Simulation summary

orthorhombic ScCu$_3$S$_4$ [Cmmm]; r²SCAN; density of states within about 0.2 eV of the Fermi level: 0.577 states/eV per atom
trigonal GaIn$_2$P$_2$Sb [P3m1]; PBEsol+D3(BJ); density of states within about 0.2 eV of the Fermi level: 0.096 states/eV per atom
Zr2As [I4/mmm], at 4 GPa; r²SCAN; density of states within about 0.2 eV of the Fermi level: 0.547 states/eV per atom
MoCo [P4/mmm], +2% biaxial strain in the (001) plane, other dimensions held; LDA; density of states within about 0.2 eV of the Fermi level: 0.715 states/eV per atom; mean Fermi velocity: 4.775 10⁵ m/s; energy relative to the unstrained cell: 20.16 meV/atom; mean in-plane stress, positive in tension: 12.63 GPa
tetragonal GaNb$_2$Sb$_3$ [P$\bar{4}$m2]; SCAN; density of states within about 0.2 eV of the Fermi level: 0.259 states/eV per atom
AgInSn [P42/mmc]; HSE06; density of states within about 0.2 eV of the Fermi level: 0.387 states/eV per atom
InGe2Te3 [P-3m1]; LDA; density of states within about 0.2 eV of the Fermi level: 0.357 states/eV per atom
hexagonal MoP (molybdenum phosphide) [P$\bar{6}$m2], +2.4% shear strain between [11-20] and [0001]; MS1; density of states within about 0.2 eV of the Fermi level: 0.370 states/eV per atom; mean Fermi velocity: 6.453 10⁵ m/s; energy relative to the unstrained cell: 4.627 meV/atom; shear stress: 4.332 GPa
orthorhombic GaRh$_2$Pt [Cmmm]; r²SCAN; density of states within about 0.2 eV of the Fermi level: 0.736 states/eV per atom; mean Fermi velocity: 4.952 10⁵ m/s
tetragonal AlCuMg [I4mm], on the lattice of MgZnAl; MS-B86bl; density of states within about 0.2 eV of the Fermi level: 0.345 states/eV per atom
tetragonal TaVSi [P4/nmm]; optB88-vdW; density of states within about 0.2 eV of the Fermi level: 0.808 states/eV per atom
tetragonal AuIn$_3$Sb$_4$ [I$\bar{4}$2m]; HSE06; density of states within about 0.2 eV of the Fermi level: 0.427 states/eV per atom